We ran DFT-r2SCAN on Ge on Si's site next to Sn on Si's site in alpha-quartz SiO2 [P3221] (net spin 0 μB at charge 0 and 1 μB at charge -1) (remark: the same atoms are lower as another defect; one vibration describes it poorly; such barriers missed their lab check, and real ones can be far lower) and found that its classical capture barrier from the configuration-coordinate curves (electron capture at charge 0) is 0.01 eV, its Marcus capture barrier (electron capture at charge 0) is 0.00 eV, its classical capture barrier from the configuration-coordinate curves (hole capture at charge -1) is 2.35 eV and its Marcus capture barrier (hole capture at charge -1) is 1.69 eV.
We ran HISS on interstitial Mo in α-Al2O3 [R-3c] (net spin 2 μB at charge +4 and 3 μB at charge +3) (remark: the same atoms are lower as another defect; an unsure charge correction; from an extrapolated curve; such barriers missed their lab check, and real ones can be far lower) and found that its classical capture barrier from the configuration-coordinate curves (hole capture at charge +3) is 0.11 eV.